Q: What does r²SCAN give for 119Sn Mössbauer spectroscopy of FePt12Sn3 (space group P4/mmm, No. 123)?
A: The mean isomer shift against CaSnO3 or SnO2 is 1.41 mm/s.

Task: estimate the r²SCAN result for 119Sn Mössbauer spectroscopy of La2PdSn4 (space group Amm2, No. 38).
Answer: mean isomer shift against CaSnO3 or SnO2 2.04 mm/s

Q: What does r²SCAN give for the 119Sn Mössbauer spectrum of ScNi4Sn6 (space group I-42m)?
A: The mean isomer shift against CaSnO3 or SnO2 is 1.98 mm/s.

Q: What does r²SCAN give for 119Sn Mössbauer spectroscopy of LiNdSn (space group P6_3mc, No. 186)?
A: The mean isomer shift against CaSnO3 or SnO2 is 1.79 mm/s.

Q: What does r²SCAN give for 119Sn Mössbauer spectroscopy of Sr2RhSn2 (space group C2/m, No. 12)?
A: The mean isomer shift against CaSnO3 or SnO2 is 1.94 mm/s.

Task: estimate the r²SCAN result for 119Sn Mössbauer spectroscopy of Sc2Sn3Bi (space group I4_1/amd, No. 141).
Answer: mean isomer shift against CaSnO3 or SnO2 2.23 mm/s

Task: estimate the r²SCAN result for 119Sn Mössbauer spectroscopy of ZrIr4Sn6 (space group I-42m, No. 121).
Answer: mean isomer shift against CaSnO3 or SnO2 1.67 mm/s

Task: estimate the r²SCAN result for 119Sn Mössbauer spectroscopy of YNiSn2 (space group Immm, No. 71).
Answer: mean isomer shift against CaSnO3 or SnO2 1.87 mm/s

Task: estimate the r²SCAN result for 119Sn Mössbauer spectroscopy of ordered Pd3Sn0.75Ge0.25 (space group P4/mmm, No. 123).
Answer: mean isomer shift against CaSnO3 or SnO2 1.71 mm/s

Task: estimate the r2SCAN+rVV10 result for 119Sn Mössbauer spectroscopy of RbKSn2Bi2 (space group P3m1, No. 156).
Answer: mean isomer shift against CaSnO3 or SnO2 2.46 mm/s

Task: estimate the r2SCAN+rVV10 result for the 119Sn Mössbauer spectrum of Sn2Se3 (space group Pnma).
Answer: mean isomer shift against CaSnO3 or SnO2 2.42 mm/s